First-principles data

Cl2S4TaTl5 (Amm2, No. 38)
functional: r2SCAN shifted to the HSE06 gap+SOC
calculated energy difference ΔE (absorption onset minus band gap): 0.56 eV
photon energy hν at the 10 per micron onset of direct absorption: 3.08 eV
α_dir(589 nm): 0.00 per μm
limiting efficiency of a 0.5-micrometre-thick solar cell based on the direct absorption spectrum: 8.8 %

O5Sc2Se2Ti2 (I4/mmm, No. 139)
functional: r2SCAN shifted to the HSE06 gap
calculated energy difference ΔE (absorption onset minus band gap): 0.95 eV
photon energy hν at the 10 per micron onset of direct absorption: 2.91 eV
α_dir(589 nm): 0.28 per μm
limiting efficiency of a 0.5-micrometre-thick solar cell based on the direct absorption spectrum: 11.4 %

LiPdF5 (C2/c)
functional: r2SCAN shifted to the HSE06 gap
calculated energy difference ΔE (absorption onset minus band gap): 0.27 eV
photon energy hν at the 10 per micron onset of direct absorption: 3.27 eV
α_dir(589 nm): 0.00 per μm
limiting efficiency of a 0.5-micrometre-thick solar cell based on the direct absorption spectrum: 7.3 %

AgSTeY (R-3m, No. 166)
functional: r2SCAN+rVV10 shifted to the HSE06 gap
calculated energy difference ΔE (absorption onset minus band gap): 0.48 eV
photon energy hν at the 10 per micron onset of direct absorption: 2.89 eV
α_dir(589 nm): 0.00 per μm
limiting efficiency of a 0.5-micrometre-thick solar cell based on the direct absorption spectrum: 6.6 %

AgLa2OP2 (C2/m, No. 12)
functional: r2SCAN shifted to the HSE06 gap
calculated energy difference ΔE (absorption onset minus band gap): 0.40 eV
photon energy hν at the 10 per micron onset of direct absorption: 1.97 eV
α_dir(589 nm): 18 per μm
limiting efficiency of a 0.5-micrometre-thick solar cell based on the direct absorption spectrum: 14.8 %

Li3TcH7 (P1)
functional: r2SCAN shifted to the HSE06 gap
calculated energy difference ΔE (absorption onset minus band gap): 0.21 eV
photon energy hν at the 10 per micron onset of direct absorption: 2.58 eV
α_dir(589 nm): 0.00 per μm
limiting efficiency of a 0.5-micrometre-thick solar cell based on the direct absorption spectrum: 15.8 %

BaMoAsO6 (P312)
functional: r2SCAN+U shifted to the HSE06 gap
calculated energy difference ΔE (absorption onset minus band gap): 0.21 eV
photon energy hν at the 10 per micron onset of direct absorption: 3.48 eV
α_dir(589 nm): 0.00 per μm
limiting efficiency of a 0.5-micrometre-thick solar cell based on the direct absorption spectrum: 10.7 %

CrLi4O5 (C2/c, No. 15)
functional: r2SCAN shifted to the HSE06 gap
calculated energy difference ΔE (absorption onset minus band gap): 0.10 eV
photon energy hν at the 10 per micron onset of direct absorption: 2.79 eV
α_dir(589 nm): 0.00 per μm
limiting efficiency of a 0.5-micrometre-thick solar cell based on the direct absorption spectrum: 9.1 %